Compound, Space group, Case, Functional, Remark, Result
rock-salt TiN (001), -, 6.4 Å thick film, GGA-PBE, -, avg. NN distance rNN 2.063 Å; vertical distance between the film's topmost and bottommost nuclei 4.386 Å; minimum atomic pair distance r_min 1.994 Å
GeSi9, R3m, "gallium substitutional on silicon (Ga_Si) (site 5 of 9), 1-in-36 replacement", PBEsol0, "doubtful: the k-mesh, or the interpolation on it, may be too coarse", theoretical largest gap near EF 0.968 eV
Sr3MgSe4, Pm-3m, -, rev-vdW-DF2, doubtful: the cell and its end members may not have kept one structure, ΔH_mix relative to MgSe (Fm-3m) and SrSe (Fm-3m) 87.37 meV per atom
InGaAlAs3, Imm2, "(010) surface, 4.1 Å film", GGA-PBEsol, -, "theoretical direct gap Eg,dir 1.355 eV"
Y3LuAl2O9, P31m, -, r²SCAN, -, theoretical density 5.608 g cm⁻³; avg. NN distance rNN 2.013 Å; a 5.868 Å; c lattice constant 6.351 Å; average distance between Lu and its 4 nearest neighbours 2.320 Å; average distance between Al and its 4 nearest neighbours 1.816 Å
ReSTe (001), F-43m, 10.2 Å thick film, GGA-PBE, -, surface formation energy 0.50 J/m²
LaSbTe (100), P4/nmm, 4.4 Å thick film, GGA-PBE, doubtful: it includes the strain energy of another functional's geometry, surface formation energy 0.50 J/m²
Lu2GaAlO6, R3, -, rev-vdW-DF2, -, theoretical electronic band gap 3.68 eV
HfZrCN (010), P2_1/m, 4.9 Å thick film, GGA-PBEsol, -, surface formation energy 3.51 J/m²
Sn2Mo2S7Se, Pm, "neutral tin-site vacancy (V_Sn) (next to 6 S), supercell size: 24 atoms, reference: pure elements", PBE+D3(BJ), -, defect formation enthalpy ΔHf 1.75 eV
MgI2, -, "chlorine substitutional on iodine (Cl_I) in a sheet, 1-in-24 replacement", GGA-PBEsol, -, E_vac − E_VBM 6.61 eV
Ti2VN3, I4/mmm, "iron substitutional on vanadium (Fe_V), 1-in-5 replacement", GGA-PBEsol, -, electronic DOS in a window of about ±0.4 eV centered on the Fermi energy 0.496 states/eV per atom; spin polarisation in the vicinity of the Fermi level -6.62 %; net spin magnetization integrated over the cell 3.309 μ_B; maximum spin magnetic moment on a single atom 2.734 μ_B